Computed values

Task: estimate the r2SCAN+rVV10 result for RbZn2(BO3)Cl2 (R32).
Answer: formation energy -2.06 eV per atom

Q: What does r²SCAN give for Mn3Se4 (P-1)?
A: The formation energy is -0.80 eV per atom.

Q: What does GGA-PBE give for barium pernitride (BaN2) (Pa-3) (NM calculation)?
A: The formation energy is -0.26 eV per atom.
Measurements on BaN2 (C2/c) find a formation enthalpy of -172 kJ/mol.

Task: estimate the r²SCAN result for YCoNi4 (Pmc21).
Answer: volume 13.4 Å³ per atom

Q: What does r²SCAN give for TaNiP (P-62m)?
A: The density is 11.66 g/cm³, the energy above competing phases is 73 meV/atom, the cohesive energy is 6.07 eV/atom and the states at Fermi level is 0.44 per eV per atom.

Q: What does r2SCAN+D4 give for AsHBr2 (P21)?
A: The calculated band gap is 2.90 eV.

Q: What does r2SCAN+U give for Tl2FeVF6 (Immm)?
A: The density is 7.12 g/cm³ and the energy above competing phases is 13 meV/atom.

Q: What does GGA-PBE give for rhombohedral BFO?
A: The net magnetic moment is 0.00 μB per atom.
When BiFeO3 (perovskite) is measured, the saturation moment per atom is 0.01 μB (in a saturating field, 5 K, weak ferromagnetism of canted antiferromagnet, epitaxial film, SQUID magnetometry).

Q: What does GGA-PBE give for HfTaGe (I4/mmm)?
A: The density is 12.92 g/cm³, the cohesive energy is 6.65 eV/atom and the states at Fermi level is 0.42 per eV per atom.

Q: What does r²SCAN give for ScCuZn (Amm2)?
A: The net magnetic moment is 0.00 μB per atom.

Q: What does r2SCAN+U give for Ag2Cr3O10 (P1)?
A: The volume is 15.4 Å³ per atom.

Task: estimate the r²SCAN result for SrCa2MoO6 (P21/c).
Answer: net magnetic moment 0.00 μB per atom